Computed values

crystal & symmetry & case & functional & remark & result \\
\hline
Ca$_2$AgAl$_7$ & P4mm & neutral vacant silver site, supercell of 40 atoms & MS-PBEl & - & density of states within about 0.4 eV of the Fermi level 0.261 states/eV per atom \\
Au$_4$GeBi$_2$ & P2$_1$/m & - & WC & doubtful: it includes the strain energy of another functional's geometry & formation energy 0.1 eV per atom \\
Hf$_2$TiS$_2$Se$_4$ & - & two-dimensional structure & HSE06 & - & electron affinity 5.1 eV \\
Zr$_2$Ge & - & (100) surface slab, with a thickness of about 10 Å & AM05 & - & work function 3.0 eV \\
Sc$_4$PdCu$_2$Ga (10-10) surface & R-3m & slab thickness = 5.3 Å & HISS & doubtful: it includes the strain energy of another functional's geometry & surface energy 1.6 J/m² \\
CaIrNiP$_2$ (1 0 0) surface & I-4m2 & slab thickness = 3.9 Å & optB88-vdW & - & surface energy 1.3 J/m² \\
Ga2Al3As4Sb & Imm2 & neutral As-on-Al antisite (site 1 of 3), 30-atom cell, from the pure elements & HSE06 & doubtful: it includes the strain energy of another functional's geometry & formation energy 2.7 eV \\
Ba$_5$SrZn$_6$Ga$_2$ & P1 & two solute atoms far from each other & HSE06 & - & density of states within about 0.4 eV of the Fermi level 0.688 states/eV per atom \\
RhBiS & P213 & - & HSE06 & - & onset of strong absorption (10 per μm) 1.573 eV; reflectance at 589 nm 50.45 %; refractive index at 589 nm 4.611; extinction coefficient at 589 nm 2.395; refractive index at 193 nm 1.385; extinction coefficient at 193 nm 2.181 \\
CaGeO3 perovskite & Pnma & S substituting for O (4-fold site), 1 in 24 & WC & doubtful: it includes the strain energy of another functional's geometry & substitution energy 4.3 eV \\
α-SnS & Pnma & Cd substituting for Sn, 1 in 16 & SOGGA11 & doubtful: it includes the strain energy of another functional's geometry & substitution energy 0.4 eV \\
AlInBi$_4$Se$_8$ & P2/m & - & PBEsol & doubtful: the cell and its end members may not have kept one structure & energy of mixing from InBi2Se4 and AlBi2Se4 in the Pbam structure 10.65 meV/atom \\
Fr2ThI6(10-10) slab & P-3m1, No. 164 & t_film = 14.5 Å & r2SCAN & - & ionization potential 5.8 eV \\
ScMnRuSi$_2$ (1 0 0) surface & I-4m2 & slab thickness = 3.9 Å & HSE06 & - & density of states within about 0.2 eV of the Fermi level 0.334 states/eV per atom; spin polarisation near the Fermi level 42.58 %; largest spin moment on one atom 4.149 μB \\
V$_2$O$_3$ & C2/m & - & BLYP & - & density of states within about 0.2 eV of the Fermi level 0.644 states/eV per atom \\
CrPt$_4$Cu$_3$ & C2/m & - & r2SCAN & - & density of states within about 0.4 eV of the Fermi level 0.617 states/eV per atom; largest spin moment on one atom 3.025 μB \\
Li$_4$SrBi$_2$ & R-3m & - & DD-RSH-CAM & - & computed widest gap near the Fermi level 1.012 eV; computed gap between filled and empty levels 1.012 eV \\
ordered Hf$_{0.5}$Ti$_{0.5}$Ni$_2$ & F-43m & cobalt atom occupying a nickel lattice site, 1 out of 16 & r2SCAN & - & lattice constant a 6.754 Å; mean distance from the doped site to its 6 nearest neighbours 2.384 Å; change in volume per atom -0.163 % \\
Na$_3$Ag$_2$AuC$_6$ & C2/m & - & PBEsol & - & bulk modulus 45 GPa \\
Ru4Ni3 & - & (100) film, about 8 Å thick ({221} on the underlying cubic axes), with Fe for the outermost Ru & TM & - & work function 4.4 eV \\
Pt3ZrTeSe7 & P3m1 & - & GFN1-xTB (tight binding) & doubtful: it relaxed to a cell whose proportions differ from the given one's by over 8% & density of states within about 0.4 eV of the Fermi level 0.656 states/eV per atom \\
Pd$_8$AgZn$_2$ (0 1 0) surface & Immm & slab thickness = 10.3 Å & LDA & doubtful: it includes the strain energy of another functional's geometry & surface energy 1.9 J/m² \\
HfRh$_3$Ge$_2$ & P6$_3$/mmc & neutral vacant rhodium site (14-fold site), relative to the pure elements, supercell of 36 atoms & r²SCAN+D3(BJ) & - & formation energy 2.1 eV \\
LaAuAsH & P3m1 & - & PET-OMat-S (machine-learned potential) & - & formation energy -0.8 eV per atom \\